Calculated properties

[LDA] CrMoV2 (Fm-3m), (110) surface, film 6.3 angstroms in thickness: average DOS within approximately ±0.2 eV of the Fermi level = 1.364 states/eV per atom
[r²SCAN+rVV10] Si (P21/m), (010) surface, film thickness: 3.8 Å, termination: H: EA = 2.5 eV
[r²SCAN+SOC] AlGaLaPd (R3m), Tl-for-Ga substitution (TlGa), substitution level 1/8: average DOS within approximately ±0.4 eV of the Fermi level = 0.639 states/eV per atom
[WC] Br2La, Cl-for-Br substitution (ClBr) in a sheet, substitution level 1/24 (remark: doubtful: the cells may differ in a second way, such as a distortion that only some of them made, so their differences needn't come from the stated change): electron work function = 4.0 eV
[optPBE-vdW] AlNi4 (Imma), (001) surface, film 11.9 angstroms in thickness: average DOS within approximately ±0.2 eV of the Fermi level = 1.129 states/eV per atom, spin polarization near EF = -33.21 %, maximum site-projected spin moment = 0.285 Bohr magnetons
[rSCAN] Ca2CdO3 (P-3m1), (10-10) surface, film 8.8 angstroms in thickness (remark: doubtful: it includes the strain energy of another functional's geometry): E_surf = 2.0 J m⁻²
[r²SCAN] CaTlSbCl6 (P312): mh* (harmonic average over directions) = 1.525 mₑ
[MS0] Ba3Sb3Y (C2/c), Ca-for-Ba substitution (CaBa) (4-fold site), substitution level 1/12 (remark: doubtful: it includes the strain energy of another functional's geometry): substitution energy = 0.4 eV
[HSE06] AlAu2Ca2, (100) slab, around 15 Å in thickness, indices relative to the ordered structure's axes: electron work function = 2.7 eV
[BEEF-vdW] BaPd2Al5 (Immm) (remark: doubtful: it includes the strain energy of another functional's geometry): formation energy from the elements = -0.6 eV/atom
[r²SCAN+D3(BJ)-ATM] TaW4Ge2Si8 (I4/mmm), As substituting for Ge, 12.5% As: average DOS within approximately ±0.4 eV of the Fermi level = 0.171 states/eV per atom
[HSE06+D3] PS2SeZn (C2/m), 2D sheet, number of layers: 1: ionization potential (IP) = 6.5 eV
[OFR2] Ga6AlAs6Sb (R3m), neutral As vacancy (site 5 of 6), 42-atom cell: calculated electronic gap between occupied and empty levels = 0.000 eV
[HSE06] BaCuGa2Pd (P4/nmm), (110) surface, film 10.9 angstroms in thickness: average DOS within approximately ±0.2 eV of the Fermi level = 0.412 states/eV per atom
[PBEsol] Nb6PtAl (Pm-3), Sn substituting for Al, 1 in 4: substitution energy = 0.2 eV
[PBEsol] Sc3Te4 (P-1), I-for-Te substitution (ITe) (4-fold site), substitution level 1/20: substitution energy = 0.0 eV